[optB88-vdW//r2SCAN+rVV10] a-Al2O3 with an OH site density of 7.2 sites/nm², Mo(CO)6 adsorbed on a full inhibitor layer of 2,2,6,6-tetramethyl-3,5-heptanedione (enol) (bound by Hthd + OH* → C11H19O2* + H2O; 1.8 per nm²), less one molecule per cell,, 1.11 nm² cell (remark: not checked against measurements; one patch of a glass that a learned potential made; the slab has a lower form): non-dissociative adsorption energy (negative if bound) = -0.89 eV
[r2SCAN] clean, flat bcc W(100) surface, primitive surface cell (remark: not checked against measurements; the bare face reconstructs in a wider cell): fraction of electrons undergoing interband reflection = 0.36